Calculated properties

Within DFT-r2SCAN, an O atom (bonded to 3 In; 3.87 Å from the defect) at interstitial H (charge -1; as a hydroxyl; nearest metals In at 2.6 Å, In at 2.7 Å, In at 2.7 Å, In at 2.9 Å and In at 2.9 Å) in amorphous-phase In₂O₃ (remark: not checked against measurements; a learned potential made the glass; metals trap two of the electrons, and in HSE06 such forms are almost never as stable as charge +1; includes a lasting rearrangement of the glass; without the cell's charged background, about 0.2 eV higher per unit of positive charge; with the core hole its sign may differ) is found to have an initial-state oxygen 1s core-electron binding energy minus its mean value in the film without defects of -0.41 eV and a ΔEB(O 1s, initial state) with respect to the same site in the defect-free cell of -0.17 eV.

An O atom (bonded to 1 In and 3 Zn; 2.58 Å from the defect) at interstitial H (charge +1; as a hydroxyl; nearest metals Zn at 2.4 Å, Zn at 2.5 Å, In at 2.5 Å, Ga at 2.7 Å and In at 2.7 Å) in amorphous multicomponent oxide with In, Ga and Zn cations in a mole ratio of 2:1:3 was studied in DFT-r2SCAN (remark: not checked against measurements; a learned potential made the glass; includes a lasting rearrangement of the glass; without the cell's charged background, about 0.2 eV higher per unit of positive charge; with the core hole its sign may differ), where its initial-state oxygen 1s core-electron binding energy minus its mean value in the film without defects equals -0.36 eV and its ΔEB(O 1s, initial state) with respect to the same site in the defect-free cell equals 0.24 eV.

An O atom (neighbours Ga at 1.86 Å (which has 4 O), Zn at 1.92 Å (4 O), Zn at 2.05 Å (5 O); 2.64 Å from the defect) at an O vacancy with one H 2.7 Å away (charge -1; as H on metal; the missing O was bonded to 1 In, 1 Ga and 1 Zn; the metals nearest to the vacant site are Zn at 1.8 Å, In at 1.8 Å, In at 2.8 Å, In at 2.9 Å and Ga at 3.1 Å) in amorphous multicomponent oxide with In, Ga and Zn cations in a mole ratio of 4:2:3 was studied in DFT-r2SCAN (remark: not checked against measurements; a learned potential made the glass; metals trap two of the electrons, and in HSE06 such forms are almost never as stable as charge +1; without the cell's charged background, about 0.2 eV higher per unit of positive charge; with the core hole its sign may differ), where its initial-state oxygen 1s core-electron binding energy minus its mean value in the film without defects equals -0.42 eV and its ΔEB(O 1s, initial state) with respect to the same site in the defect-free cell equals -0.66 eV.

Within DFT-r2SCAN, an O atom (bonded to 1 In and 3 Zn; 2.85 Å from the defect) at an O vacancy with one H 2.1 Å away (charge -1; as H on metal; the missing O was bonded to 2 In and 1 Ga; the metals nearest to the vacant site are Ga at 1.5 Å, In at 1.7 Å, In at 2.3 Å, Ga at 3.8 Å and In at 3.9 Å) in amorphous multicomponent oxide with In, Ga and Zn cations in a mole ratio of 2:1:1 (remark: not checked against measurements; a learned potential made the glass; metals trap two of the electrons, and in HSE06 such forms are almost never as stable as charge +1; without the cell's charged background, about 0.2 eV higher per unit of positive charge; with the core hole its sign may differ) is found to have an initial-state oxygen 1s core-electron binding energy minus its mean value in the film without defects of -0.24 eV and a ΔEB(O 1s, initial state) with respect to the same site in the defect-free cell of -0.21 eV.